Computed values

With PBE0-D3(BJ), we obtain for gaseous Zr(NEt2)4 a min. d(Zr-N) (central atom–ligand) of 2.055 Å, a d_max(Zr-N), center to ligand of 2.067 Å, an intrinsic atomic orbital charge on the central Zr of 1.35 e and a net Bader charge on the Zr center of 2.39 e.
With PBE0-D3(BJ), we obtain for gaseous Zr(NEtMe)4 a min. d(Zr-N) (central atom–ligand) of 2.049 Å, a d_max(Zr-N), center to ligand of 2.064 Å, an intrinsic atomic orbital charge on the central Zr of 1.38 e and a net Bader charge on the Zr center of 2.40 e.
Calculations on gaseous Zr(NH2)(NMe2) (name: amido(dimethylamido)zirconium) with ωB97X-D3(BJ) (remark: a ground state's spin is unsure) yield a minimum center–ligand bond length r(Zr–N) of 2.006 Å, a longest center-to-ligand Zr–N distance of 2.020 Å and a ∠N–Zr–N of 125 degrees.
Calculations on gaseous Zr(NMe2)4(NH3) with PBE0-D3(BJ) yield a min. d(Zr-N) (central atom–ligand) of 2.065 Å, a d_max(Zr-N), center to ligand of 2.551 Å, an intrinsic atomic orbital charge on the central Zr of 1.39 e and a net Bader charge on the Zr center of 2.43 e.
With PBE0-D3(BJ), we obtain for gaseous Zr(NMe2)4(NH2Me) a min. d(Zr-N) (central atom–ligand) of 2.062 Å, a d_max(Zr-N), center to ligand of 2.534 Å, an intrinsic atomic orbital charge on the central Zr of 1.39 e and a net Bader charge on the Zr center of 2.43 e.
Calculations on gaseous Zr(NH2)3(NMe2)⁺ (doublet, cation of: triamido(dimethylamido)zirconium) with ωB97X-D3(BJ) yield a minimum center–ligand bond length r(Zr–N) of 2.007 Å, a longest center-to-ligand Zr–N distance of 2.265 Å, a minimum bond angle θ(N–Zr–N) of 101 degrees and a θ_max(N–Zr–N) of 116 degrees.
Calculations on gaseous Zr(NH2)2(NMe2) (name: diamido(dimethylamido)zirconium) with ωB97X-D3(BJ) yield a minimum center–ligand bond length r(Zr–N) of 2.027 Å, a longest center-to-ligand Zr–N distance of 2.050 Å and a ∠N–Zr–N of 120 degrees.